MACE-MPA-0 (machine-learned potential) predicts that an indium substitutional on tin (In_Sn) in rock-salt SnTe (1 in 16) has a substitution energy of 0.0 eV. DFT-LDA predicts that Au substituting for Cd in CdHgS2 in P-4m2 (1 in 8) has a substitution energy of 2.0 eV. rVV10 gives an arsenic substitutional on sulfur (As_S) in PdSeS in #14 (1 in 8) a substitution energy of 0.0 eV. DFT (PBE) gives a tin substitutional on gallium (Sn_Ga) (3-fold site) in LuCoGa5 in #123 (1 in 20) a substitution energy of 0.7 eV. rSCAN gives a bromine substitutional on sulfur (Br_S) (site 1 of 4) in TaMo3S8 in #25 (1 in 16) (remark: doubtful: it includes the strain energy of another functional's geometry) a substitution energy of -0.1 eV. DFT (PBE) gives a silver substitutional on platinum (Ag_Pt) in Mo6IrPt in #200 (1 in 4) a substitution energy of 2.0 eV. MACE-MPA-0+D3(BJ) (machine-learned potential) gives an iodine substitutional on selenium (I_Se) (3-fold site) in antimonselite (Sb2Se3) (1 in 24) a substitution energy of -0.3 eV. MS2 predicts that a gallium substitutional on germanium (Ga_Ge) in ordered Sn1.5GeSi0.5N4 in #44 (1 in 4) (remark: doubtful: it includes the strain energy of another functional's geometry) has a substitution energy of 0.7 eV. DFT (PBE) gives Ti substituting for In in InSi2TaO8 in I-4m2 (1 in 4) a substitution energy of -2.9 eV. DFT (PBE) predicts that Eu substituting for Ga in zinc-blende GaN in F-43m (1 in 16) has a substitution energy of 1.0 eV. revPBE predicts that In substituting for Si in Co3NiSi8 in Pm-3m (1 in 16) (remark: doubtful: it includes the strain energy of another functional's geometry) has a substitution energy of 2.0 eV. PET-OMat-S (machine-learned potential) predicts that an arsenic substitutional on sulfur (As_S) (next to 3 Ta) in TaWS4 in #187 (1 in 16) (remark: doubtful: it includes the strain energy of another functional's geometry) has a substitution energy of 2.2 eV.